DFT results

| Crystal | Symmetry | Method | Result |
|---|---|---|---|
| monoclinic BeCN$_{2}$ | P2$_{1}$/c | DFT-r2SCAN | net magnetic moment μ 0.00 μB/atom |
| monoclinic O$_{5}$SiSn$_{2}$Zn | P2$_{1}$ | r²SCAN+rVV10 | E$_{form}$ -1.88 eV per atom |